DFT results

## amorphous SiO2 with 4.1 OH per nm², reaction [C2H3O2]* + Hf(OtBu)4 → OtBu* + [C2H3O2]Hf(OtBu)3 (Hf(OtBu)4 = tetrakis(tert-butoxo)hafnium) at a full inhibitor layer of acetic acid (bound by AcOH + OH* → C2H3O2* + H2O; 3.4 per nm²), less one molecule per cell,, 1.45 nm² cell
ωB97M-V//r²SCAN+rVV10 results
remark: not checked against measurements; one patch of a glass that a learned potential made; the slab has a lower form
transition-state energy (relative to the separated reactants): -0.52 eV
activation barrier (from the adsorbed state): 0.70 eV
reaction energy (from the separated reactants to the adsorbed products): -0.64 eV
reaction energy (from the separated reactants to the separated products): -0.58 eV